Simulation summary

According to r2SCAN with half a core hole, an O atom (neighbours Ga at 1.80 Å (which has 4 O), In at 2.11 Å (5 O), In at 2.13 Å (5 O)) in low-density non-crystalline InGaZnO4 (mass density 4.75 g/cm³) (no defects, quench #1, broadening = 1 eV, energy calibrated to expt. ZnO peak) (remark: not checked against measurements; a learned potential made the glass) has a peak cross-section of the O K-edge absorption (1st of 2 peaks) of 0.95 Mb and a peak cross-section of the O K-edge absorption (2nd of 2 peaks) of 1.04 Mb.